Calculated properties

AlN (aluminium nitride) [F4̄3m], +3.6% shear strain between [001] and [110]
functional: DFT-HSE06
computed band gap Eg: 4.4 eV
expt.: unstrained AlN (zinc blende, F-43m): band gap 5.34 eV (indirect)

LaSb₂SrZn₂ [P3̄m1], on the lattice of SrLaCu2Sb2
functional: DFT-PBEsol
computed band gap Eg: 0.0 eV

Bi₄CdSn₂Zn [I4̄], at 4.5 GPa
functional: DFT-PBEsol
computed band gap Eg: 0.0 eV

C₂GaSiTi₄ [P6̄m2]
functional: vdW-DF-C09
computed band gap Eg: 0.0 eV

KHfF5 [Immm]
functional: DFT-HSE06
computed band gap Eg: 9.0 eV

AgCa₃Sn₂ [P4/mmm]
functional: WC
computed band gap Eg: 0.0 eV

SnGe2Si5 [Pmm2], -2.4% biaxial strain in the (100) plane
functional: DFT-HSE06
computed band gap Eg: 0.4 eV

As₄Ga₄InN [R3m]
functional: B1WC
computed band gap Eg: 0.0 eV

CMn₃Zn [Pm3̄m], +2.4% biaxial strain in the (110) plane, other dimensions held
functional: DFT-r2SCAN
computed band gap Eg: 0.0 eV

Mg₂Pd₃Zn [P4/mmm]
functional: optB88-vdW
computed band gap Eg: 0.0 eV

Cs₂S₄SrZn₂ [C2/m]
functional: HLE17
computed band gap Eg: 3.4 eV

Ru₂Ta [P6₃/mmc]
functional: HISS+SOC
computed band gap Eg: 0.0 eV